Simulation summary

[GGA-PBEsol] CaLu2O4 (calcium lutetium oxide) [Cmcm]: net magnetization = 0.00 μ_B/atom
[r²SCAN] Cs2YbCdF6 (cesium ytterbium cadmium fluoride) [Fm-3m]: net magnetization = 0.00 μ_B/atom
[GGA-PBE] Mn4Pt5Ga [Amm2]: net magnetization = 0.00 μ_B/atom
[r2SCAN+U] fluorite-type manganese(II) fluoride: net magnetization = 0.00 μ_B/atom
[r²SCAN] CaMnO2 [R-3m]: net magnetization = 0.00 μ_B/atom
[GGA-PBE] CsCl-type AuTm (remark: 4f moments left out): net magnetization = 0.00 μ_B/atom
[r2SCAN+rVV10] strontium subnitride [P-3m1]: net magnetization = 0.00 μ_B/atom
[r²SCAN] TlCuAuO4 (thallium copper gold oxide) [C2/c]: net magnetization = 0.00 μ_B/atom